Simulation summary

## orthorhombic AlGaP2Pt10 (No. 47), under uniaxial strain of +3% in the [100] direction, other dimensions fixed
DFT-PBEsol results
theoretical VBM–CBM gap: 0.0 eV

## rooseveltite (bismuth orthoarsenate)
DFT-PBEsol results
theoretical VBM–CBM gap: 3.3 eV

## 1T-stannic selenide (No. 164)
DFT-HSE06 results
theoretical VBM–CBM gap: 0.9 eV
experimental value: band gap 1.0 eV (CdI2 type (C6), indirect)

## monoclinic MoSe2Te2W (No. 8), +1.2% uniaxial strain parallel to [010]
DFT (LDA) results
theoretical VBM–CBM gap: 0.7 eV